Computed values

[r²SCAN on HSE06 geometries] zinc-blende SiC, Pt at the Si position (Pt_Si), polytype: 3C, defect charge: +1, total spin: 1/2, approx. defect point group: C1: summed spin population Σρ(C) = 0.58 electrons, summed spin population Σρ(Pt) = 0.27 electrons, summed spin population Σρ(Si) = 0.15 electrons
[hybrid DFT (HSE06)] monoclinic ZrO2, Sc at the Zr position adjacent to C at the O position (Sc_Zr–C_O), q = 0, S = 1/2, 3-fold coordinated O site with a mean Zr–O distance of 2.09 Å, approximate C1 symmetry (remark: this charge is never the stable one): summed spin population Σρ(C) = 0.64 electrons, summed spin population Σρ(O) = 0.23 electrons, summed spin population Σρ(Sc) = 0.05 electrons, summed spin population Σρ(Zr) = 0.08 electrons
[PBEsol on HSE06 geometries] C [#227], S–vacancy pair (Va_C–S_C), spin-1/2 defect with charge -1 in a roughly D_3d configuration: summed spin population Σρ(C) = 0.83 electrons, summed spin population Σρ(S) = 0.17 electrons
[hybrid DFT (HSE06)] ZrHfO4 [#7], Y at the Zr position adjacent to C at the O position (Y_Zr–C_O), polar orthorhombic polymorph, (001) planes occupied alternately by hafnium and zirconium, net charge 0, electron spin 1/2, at the oxygen position averaging 2.11 Å from 2 Hf and 1 Zr, symmetry close to C1 (remark: this charge is never the stable one): summed spin population Σρ(C) = 0.64 electrons, summed spin population Σρ(Hf) = 0.06 electrons, summed spin population Σρ(O) = 0.23 electrons, summed spin population Σρ(Y) = 0.05 electrons, summed spin population Σρ(Zr) = 0.02 electrons